Calculated properties

Crystal  Space group  Method  Result
Eu2CrO3  Immm  r2SCAN+U  plasma frequency 0.61 eV; Fermi velocity vF (rms) 0.63 ×10⁵ m/s; ρ0λ product 101 ×10⁻¹⁶ Ω m²; min. plasma freq. 0.31 eV; maximum plasma energy ħω_p 0.88 eV; figure of merit ρλ along the optimal transport axis 58.1 ×10⁻¹⁶ Ω m²
La2I5  P2_1/m  r2SCAN+rVV10  NN La–I separation 3.21 Å
Cu6AlSi  Pmm2  r2SCAN  E_form -0.13 eV per atom
Ti6Si2B  P-62m  r2SCAN  CIE L* 74; CIELAB red-green coordinate a* 12; color parameter b* 4; CIELAB chroma C* 13
KRuIO6  P312  r2SCAN  cell volume per atom 15.5 A^3/atom
C5H5ClCuN3O2  P2_1/c  r2SCAN+rVV10  electron band mass 4.80 m₀
RbZnInO3  P2_1/m  r2SCAN shifted to the HSE06 gap  photon energy at which the direct absorption coefficient reaches 1 μm⁻¹ 2.98 eV; theoretical absorption onset relative to the band gap 0.11 eV; photon energy at which the direct absorption coefficient reaches 10 μm⁻¹ 4.24 eV; α_direct at λ = 589 nm 0.00 per μm; ideal solar cell efficiency η (thickness L = 0.5 μm, direct absorption) 4.5 %
ZrPdCuSi2  I-4m2  r2SCAN  occupation n_3p per Si atom 3.1; occupied Si 3p band centre relative to EF -4.25 eV
YAg3Al  P21/m  r2SCAN  450 nm reflectance 52 %; 550 nm reflectance 61 %; 633 nm reflectance 67 %; 650 nm reflectance 68 %
Ba3Pd4Al4  Cmcm  r2SCAN  cell volume per atom 24.4 A^3/atom
Na6CuF8  I4/mmm  HSE06  theoretical band gap 4.49 eV
Na2CeYSe4  P2/m  r2SCAN+rVV10  E above hull 6 meV per atom; crystal binding energy relative to isolated atoms 4.69 eV per atom; density 4.67 g/cc
CuAl(SO4)2Cl·14H2O  P-1  r2SCAN+U+rVV10  NN H–O separation 0.97 Å; NN S–O separation 1.48 Å; NN Al–O separation 1.87 Å; NN Cu–O separation 1.94 Å; NN H–Cl separation 2.05 Å
PdGeF6  P-31c  r2SCAN  electron band mass 30.00 m₀
C3H4N6O  P21/c  r2SCAN+rVV10  mean Bader basin volume V_Bader of C 7.0 Å³; mean Bader basin volume V_Bader of H 6.0 Å³; mean Bader basin volume V_Bader of O 15.5 Å³; mean Bader basin volume V_Bader of N 12.0 Å³
Sc6Ru5Cu  Immm  r2SCAN  ρ × λ (worst axis) 11.3 ×10⁻¹⁶ Ω m²